Simulation summary

crystal	space group	theory	result
tetragonal CoGaIrNb	I4̄m2	r2SCAN meta-GGA	elastic constant C11 297 GPa; elastic constant C12 226 GPa; elastic constant C13 186 GPa; elastic constant C33 386 GPa; elastic constant C44 86.6 GPa; elastic constant C66 172 GPa
monoclinic Ca₂La₃Ni₂	C2/m	r2SCAN meta-GGA	avg. Bader vol. (Ca) 19.4 Å³; avg. Bader vol. (La) 35.4 Å³; avg. Bader vol. (Ni) 32.2 Å³